[r2SCAN] low-density non-crystalline InGaZnO4 (mass density 4.75 g/cm³), In atom (bonded to 5 O; to 6 O without the defect; 3.20 Å from the defect) at an O vacancy holding two H (charge 0; as two H on metals; the missing O was bonded to 2 In and 1 Zn; nearest metals In at 2.1 Å, In at 2.5 Å, Zn at 2.5 Å, Zn at 2.6 Å and Zn at 3.7 Å) (remark: such values missed their lab check, which had only other elements; a learned potential made the glass): ¹¹⁵In quadrupolar coupling constant C_Q = 109 MHz, asymmetry ηQ of the quadrupole coupling tensor = 0.61